Computed values

Ti$_{4}$Cr$_{3}$Mn$_{5}$ (space group Amm2, no. 38) was studied in r2SCAN, where its nearest neighbours (Cr–Mn) equals 2.37 Å, its nearest neighbours (Mn–Mn) equals 2.37 Å and its nearest neighbours (Ti–Mn) equals 2.81 Å.
Within r2SCAN, CaInTaO$_{5}$ (space group C2/c, no. 15) is found to have a nearest neighbours (Ta–O) of 1.97 Å, a nearest neighbours (In–O) of 2.04 Å and a nearest neighbours (Ca–O) of 2.29 Å.
altaite (PbTe) was studied in r2SCAN+rVV10, where its nearest neighbours (Pb–Te) equals 3.25 Å.
CrNiPt2 (space group Pmmm) was studied in r2SCAN, where its nearest neighbours (Ni–Pt) equals 2.65 Å and its nearest neighbours (Cr–Pt) equals 2.67 Å.
Within r2SCAN, MgInIO$_{6}$ (space group P$\bar{3}$1c, no. 163) is found to have a nearest neighbours (I–O) of 1.89 Å, a nearest neighbours (In–O) of 2.16 Å and a nearest neighbours (Mg–O) of 2.18 Å.
Within r2SCAN+rVV10, SrLaO2At (space group P21/m) is found to have a nearest neighbours (La–O) of 2.21 Å, a nearest neighbours (Sr–O) of 2.42 Å and a nearest neighbours (Sr–At) of 3.55 Å.
C11H14ClNOS (space group P21) was studied in r2SCAN+rVV10, where its nearest neighbours (C–H) equals 1.08 Å, its nearest neighbours (C–N) equals 1.28 Å, its nearest neighbours (C–C) equals 1.38 Å, its nearest neighbours (O–S) equals 1.48 Å and its nearest neighbours (C–Cl) equals 1.73 Å.
Within r2SCAN, Cs3EuF6 (space group R-3m) is found to have a nearest neighbours (Eu–F) of 2.23 Å and a nearest neighbours (Cs–F) of 2.92 Å.
CsKEu2Sb2 (space group P4mm) was studied in r2SCAN+rVV10, where its nearest neighbours (Eu–Sb) equals 3.24 Å, its nearest neighbours (K–Sb) equals 3.65 Å and its nearest neighbours (Cs–Sb) equals 3.72 Å.
Within r2SCAN, TbCoSi (space group Pnma, no. 62) is found to have a nearest neighbours (Co–Si) of 2.38 Å and a nearest neighbours (Tb–Co) of 2.81 Å.
Within r2SCAN, CsRb$_{2}$MgF$_{5}$ (space group Immm, no. 71) is found to have a nearest neighbours (Mg–F) of 2.02 Å, a nearest neighbours (Rb–F) of 2.77 Å and a nearest neighbours (Cs–F) of 3.11 Å.
Rb$_{2}$PaBr$_{2}$Cl$_{4}$ (space group I4/mmm, no. 139) was studied in r2SCAN+rVV10, where its nearest neighbours (Pa–Cl) equals 2.62 Å, its nearest neighbours (Pa–Br) equals 2.80 Å and its nearest neighbours (Rb–Br) equals 3.69 Å.
Pd$_{5}$GaBi (space group P4/mmm, no. 123) was studied in r2SCAN, where its nearest neighbours (Pd–Ga) equals 2.72 Å, its nearest neighbours (Pd–Pd) equals 2.72 Å and its nearest neighbours (Pd–Bi) equals 2.77 Å.
Within r2SCAN, SrB$_{12}$Cl$_{12}$ (space group P31c, no. 159) is found to have a nearest neighbours (B–B) of 1.77 Å, a nearest neighbours (B–Cl) of 1.78 Å and a nearest neighbours (Sr–Cl) of 3.23 Å.
Within r2SCAN, Ru$_{3}$PtGa$_{4}$ (space group Pmmm, no. 47) is found to have a nearest neighbours (Ru–Ga) of 2.55 Å and a nearest neighbours (Pt–Ga) of 2.61 Å.
KZr(HPO$_{4}$)(PO$_{4}$) (space group P2/c, no. 13) was studied in r2SCAN, where its nearest neighbours (H–O) equals 1.04 Å, its nearest neighbours (P–O) equals 1.52 Å, its nearest neighbours (Zr–O) equals 2.03 Å and its nearest neighbours (K–O) equals 2.78 Å.
Within r2SCAN, Li2Ag(CO3)2 (space group P-1) is found to have a nearest neighbours (C–O) of 1.27 Å, a nearest neighbours (Li–O) of 1.91 Å and a nearest neighbours (Ag–O) of 2.16 Å.
Within r2SCAN, Sc$_{6}$NiSb$_{2}$ (space group P$\bar{6}$2m, no. 189) is found to have a nearest neighbours (Sc–Ni) of 2.65 Å and a nearest neighbours (Sc–Sb) of 3.01 Å.
Within r2SCAN+rVV10, Sr$_{3}$AsP (space group P2$_{1}$/c, no. 14) is found to have a nearest neighbours (Sr–P) of 2.94 Å and a nearest neighbours (Sr–As) of 3.17 Å.
Within r2SCAN+rVV10, NaEuCl$_{4}$ (space group P2/c, no. 13) is found to have a nearest neighbours (Eu–Cl) of 2.62 Å and a nearest neighbours (Na–Cl) of 2.74 Å.
Within r2SCAN, RhPdPt (space group P3m1) is found to have a nearest neighbours (Rh–Pd) of 2.72 Å and a nearest neighbours (Rh–Pt) of 2.74 Å.
Zr5Co2In4 (space group Pbam) was studied in r2SCAN, where its nearest neighbours (Zr–Co) equals 2.63 Å, its nearest neighbours (Co–In) equals 2.78 Å and its nearest neighbours (Zr–In) equals 3.03 Å.
Within r2SCAN, BaMg$_{2}$Pd$_{2}$Ga$_{2}$ (space group R$\bar{3}$m, no. 166) is found to have a nearest neighbours (Pd–Ga) of 2.63 Å, a nearest neighbours (Mg–Pd) of 2.66 Å and a nearest neighbours (Ba–Ga) of 3.47 Å.
LaFe4Cm3O12 (space group Pm) was studied in r2SCAN+U, where its nearest neighbours (Fe–O) equals 2.00 Å, its nearest neighbours (Cm–O) equals 2.33 Å and its nearest neighbours (La–O) equals 2.39 Å.